CeSn3 in Pm-3m by r²SCAN => 5p-projected electron count per Sn site in the occupied bands 2.4, DOS-weighted average of E − E_F over occupied Sn 5p states -2.89 eV
C11H8BrN3O3 in P21 by r²SCAN+rVV10 => 2p-projected electron count per C site in the occupied bands 2.6, occupied C 2p band center relative to the valence band maximum -5.35 eV, 1s-projected electron count per H site in the occupied bands 0.6, occupied H 1s band center relative to the valence band maximum -6.53 eV, 2p-projected electron count per O site in the occupied bands 4.3, occupied O 2p band center relative to the valence band maximum -4.70 eV